First-principles data

compound, symmetry, case, method, remark, electron affinity [eV], lab value
AsCuIn2S2(100) surface, #119, film 8.1 angstroms in thickness, PBEsol, -, 4.53, -
indium(III) sulfide(110) surface, #44, film 11.2 angstroms in thickness, HISS, -, 4.40, -
Sr2PbSnO6, P21/c, "(010) surface, 8.8 Å film", HSE06, -, 4.71, -
O4PtSn, -, "neutral V(O) (next to 1 Pt and 2 Sn) in a sheet, 36-atom host supercell", MS-B86bl, doubtful, 4.86, -
CScSeY(11-20) surface, #160, film 3.6 angstroms in thickness, r2SCAN, -, 2.23, -
Pt2S6Zr, #12, "2D form, 1-layer-thick film", vdW-DF3-opt2, -, 4.99, -
AsCuGa2Te2, -, "thin (100)-oriented layer, film thickness ~10 Å, plane indexed on the ordered lattice, Bi replacing the outermost As atoms", PBEsol, -, 3.82, -
AlCl6Rh, -, "Pt(Rh) in a sheet, 1 out of 4", r2SCAN, -, 5.26, -
ordered Hf0.6Zr0.4Se2, -, "Sn(Zr) in a sheet, 1 out of 4", PBEsol, -, 5.42, -
AgRbS3, -, "thin (001)-oriented layer, film thickness ~10 Å, plane indexed on the ordered lattice, Se replacing the outermost S atoms", HSE06, -, 2.88, -
HfS6Zr2, -, 2D form, HSE12s, -, 5.11, -
PbSeSn4Te4(100) surface, #139, film 8.8 angstroms in thickness, rev-vdW-DF2, -, 4.10, -
S8Se2Sn4Ti, #12, "2D form, 1-layer-thick film", LDA, -, 6.10, -
VMoTaO6, P-421m, "(101) surface, 8.3 Å film", PBEsol, -, 4.71, -
NaIBr2, P63/mmc, "(11-20) surface, 11.5 Å film", r²SCAN+D3(BJ), -, 4.49, -
AgC2Li(11-20) surface, #187, film 3.8 angstroms in thickness, PBEsol, -, 3.74, -
Br3FrMn(10-10) surface, #194, film 6.6 angstroms in thickness, HSE06, not the ground state, 1.78, -
AlAuBr3Cl, -, "S(Br) (site 2 of 3) in a sheet, 1 out of 18", r2SCAN, doubtful, 6.08, -
B4CO4(110) surface, #82, film 12.1 angstroms in thickness, LDA, -, 3.30, -
orthorhombic antiperovskite Ba3OSi(001) surface, -, film 3.7 angstroms in thickness, r2SCAN, -, 1.90, -
ordered W0.6Mo0.4S1.4Se0.6, #8, "2D form, 1-layer-thick film", r²SCAN+D3(BJ), doubtful, 3.80, -
cubic cerium dioxide(111) surface, -, film 15.6 angstroms in thickness, optB88-vdW, -, 5.27, CeO2 (Fm-3m): electron affinity = 4 eV (from conduction band minimum versus vacuum)
Ge4MnSe5, -, "thin (100)-oriented layer, thickness ≈ 9 Å, Sn substituted for the outermost Ge", HSE06, -, 3.03, -
RhClI2, C2/m, "sheet, 1 layer", rVV10, -, 4.71, -
BeNaP(100) surface, #129, film 5.6 angstroms in thickness, vdW-DF3-opt1, -, 3.14, -
LiZnCl3, C2/m, "sheet, 2 layers", r²SCAN+D4, -, 2.95, -
ordered Hg0.5Zn0.5Se, -, "thin (100)-oriented layer, film thickness ca. 11 Å, Miller–Bravais indices {10-10} in the underlying hexagonal lattice", PBEsol+D3(BJ), -, 4.32, -
Ca3N2, P-3m1, "(11-20) surface, 11.5 Å film", r²SCAN+rVV10, -, 1.98, -
ordered In0.75Ga0.25Te0.5Se0.5, #6, "2D form, 2 layers thick", LDA, doubtful, 4.84, -
ordered Cd0.6Zn0.4Se0.4Te0.6(11-20) surface, #160, film 8.7 angstroms in thickness, HSE06, -, 3.69, -
stannite Cu2HgSiTe4, I-42m, "(100) surface, 9.1 Å film", PBEsol, -, 4.78, -
ordered GaP0.2As0.4Sb0.4(010) surface, #8, film 6.1 angstroms in thickness, PBEsol+D3(BJ), -, 4.69, -